HCl-treated Si(111) (starting termination of one H per top Si, uptake of 5.2 HCl per nm²), recoil ejection of SiCl3 from the surface, single 6.102 eV recoil event, entire SiCl₃ fragment knocked perpendicularly away from the surface, initially held by 1 Si–Si bond with its Si atom 1.72 Å lower than the highest atom, lateral cell area 1.15 nm², 0 K by r2SCAN molecular dynamics -> potential energy gained by the system at time 18.39 fs 0.33 eV, potential energy gained by the system at time 35.99 fs 0.85 eV, potential energy gained by the system at time 55.79 fs 1.44 eV, potential energy gained by the system at time 77.79 fs 2.02 eV, potential energy gained by the system at time 104.19 fs 2.57 eV, potential energy gained by the system at time 137.19 fs 3.39 eV